Calculated properties

Q: What does vdW-DF-cx give for orthorhombic Hf2ZrTi2N5 (space group Imm2, orthorhombic)?
A: The formation energy is -2.16 eV/atom.